{"compound": "rhombohedral PbSn₂Te₄", "space_group": "No. 166", "system": "(0001) facet", "method": "r²SCAN+rVV10", "surface energy γ [J/m²]": 0.19}
{"compound": "orthorhombic KLaGeO₄", "space_group": "No. 62", "method": "r²SCAN+rVV10", "formation energy per atom [eV/atom]": -2.66}